{"formula": "gaseous Zr(iPr)(OMe)3⁻", "case": "doublet, anion of: isopropyltrimethoxozirconium", "xc": "ωB97X-D3(BJ)", "remark": "the ion is at best metastable", "minimum Hirshfeld α − β electron population of a single OMe ligand": 0.03, "maximum Hirshfeld spin on an individual OCH₃ fragment": 0.05}